Simulation summary

crystal	space group	system	theory	remark	formation enthalpy [eV]
Cd3Zn3TeS2Se3	P31m	neutral Cd vacancy, 36-atom cell, from the pure elements	MACE-MPA-0+D3(BJ) (machine-learned potential)	-	2.07
YB6 (yttrium hexaboride)	#221	neutral B_{i} center, Y-rich limit, 28-atom supercell	r²SCAN	-	4.38
Ni2Al5	C2/m	neutral Al-on-Ni antisite, 28-atom cell, Ni-rich	PET-OMat-S (machine-learned potential)	-	2.17
VWN2	#44	neutral Va_{N} center, 32-atom supercell, referenced to the pure elements	PET-OMAD-S (machine-learned potential)	-	2.35
GeSi4	#8	neutral Si_{i} center, Si-rich limit, 30-atom supercell	PBEsol	-	3.32
MgTaNbO6	#113	neutral Ta_{Mg} center, 36-atom supercell, referenced to the pure elements	MACE-MPA-0 (machine-learned potential)	-	0.86
TaNbP2	#8	neutral v_{Ta} center (site 1 of 3), 36-atom supercell, referenced to the pure elements	r²SCAN	-	4.59
Ge2As2Te5	#164	neutral v_{Ge} center, 36-atom supercell, referenced to the pure elements	rev-vdW-DF2	-	0.42
ScInGaAlN4	#10	neutral In_{Al} center, 32-atom supercell, referenced to the pure elements	PBEsol	-	3.45
Bi2O2Se (bismuth oxyselenide)	#139	neutral Se_{i} center, 25-atom supercell, referenced to the pure elements	MACE-MPA-0+D3(BJ) (machine-learned potential)	-	1.72
InAl2Sb3	#156	neutral Al_{Sb} center (site 2 of 6), 36-atom supercell, referenced to the pure elements	PBEsol	-	1.67
NbMo3As4	Pm	neutral Mo vacancy (site 3 of 3), under -1% of biaxial strain in the (001) plane (on the ordered crystal's own axes), 32-atom cell, from the pure elements	SevenNet-0 (machine-learned potential)	-	0.50
α-BiB3O6	C2	neutral O vacancy (site 1 of 3), 30-atom cell, from the pure elements	PBE	-	5.87
Hf2Ge	I4/mcm	neutral Ge interstitial, 24-atom cell, Hf-rich	revPBE	doubtful: it includes the strain energy of another functional's geometry	6.99
Ge3Si5	R3m	neutral Ge vacancy (site 3 of 3), 32-atom cell, Si-rich	PBE	-	3.22
half-Heusler LuNiSb	-	neutral v_{Ni} center, 24-atom supercell, referenced to the pure elements	PET-OMat-S (machine-learned potential)	-	0.80